formula; space group; method; nearest-neighbour N–H distance [Å]; nearest-neighbour H–C distance [Å]; nearest-neighbour C–O distance [Å]; nearest-neighbour H–I distance [Å]; nearest-neighbour Pb–I distance [Å]
C4H10I3NOPb; P212121; r2SCAN+rVV10; 1.03; 1.09; 1.42; 2.78; 3.16